First-principles data

Crystal, Case, Theory, Remark, Result
bilayer of WSSe (Se-W-S from the bottom) on MoSSe (S-Mo-Se from the bottom) with its upper layer shifted 7/12 of the cell's long diagonal from AbA AcA stacking, "sites lettered from the bottom, anions in capitals, strained to a common lattice, AbA BaB is at 1/3", r²SCAN+rVV10, not checked against measurements, total energy relative to the AbA BaB configuration 26.81 meV per unit cell; vertical distance between the nearest atomic planes of adjacent layers 3.453 Å; potential step (top vacuum minus bottom vacuum) 51.5 mV
bilayer of MoSSe (Se-Mo-S from the bottom) on MoSSe (S-Mo-Se from the bottom) in AbA CbC stacking, "sites lettered from the bottom, anions in capitals", r²SCAN+rVV10, not checked against measurements, total energy relative to the AbA BaB configuration 23.71 meV per unit cell; vertical distance between the nearest atomic planes of adjacent layers 3.413 Å; interlayer C-mode frequency (rigid-layer approximation) 11.7 1/cm; rigid-layer compressional mode frequency 29.1 1/cm
antiparallel bilayer of MoS2 midway between AbA BaB and AbA CbC stacking, "sites lettered from the bottom, anions in capitals", rev-vdW-DF2 in Quantum ESPRESSO on VASP's geometries, not checked against measurements; sensitive to the choice of valence shells, total energy relative to the AbA BaB configuration 20.75 meV per unit cell
a bilayer of H-MoSTe (S-Mo-Te from the bottom) on WSe2 in AbA AcA stacking, "sites lettered from the bottom, anions in capitals, strained to a common lattice", rev-vdW-DF2, not checked against measurements; sensitive to the choice of valence shells, total energy relative to the AbA BaB configuration 75.93 meV per unit cell; vertical distance between the nearest atomic planes of adjacent layers 3.649 Å
"single-layer MoSe2 capped with one WSSe layer (Se-W-S, S outermost) in AbA-CbC stacking order", "sites lettered from the bottom, anions in capitals, strained to a common lattice", r²SCAN+rVV10, not checked against measurements, total energy relative to the AbA BaB configuration 23.17 meV per unit cell; vertical distance between the nearest atomic planes of adjacent layers 3.394 Å; potential step (top vacuum minus bottom vacuum) -667.4 mV; interlayer C-mode frequency (rigid-layer approximation) 10.6 1/cm; rigid-layer compressional mode frequency 25.5 1/cm; areal density of electrons transferred from the bottom to the top layer -1.09 ×10¹² cm⁻²
bilayer of WSSe (S-W-Se from the bottom) on WSSe (Se-W-S from the bottom) midway between AbA BaB and AbA CbC stacking, "sites lettered from the bottom, anions in capitals", HSE06-D3(BJ) on r²SCAN+rVV10 geometries, "not checked against measurements; sensitive to the layer spacing, which this method didn't relax", total energy relative to the AbA BaB configuration 30.18 meV per unit cell
a bilayer of H-WSTe (Te-W-S from the bottom) on WSe2 in AbA AcA stacking, "sites lettered from the bottom, anions in capitals, strained to a common lattice", HSE06-D3(BJ) on r²SCAN+rVV10 geometries, "not checked against measurements; sensitive to the layer spacing, which this method didn't relax", total energy relative to the AbA BaB configuration 156.92 meV per unit cell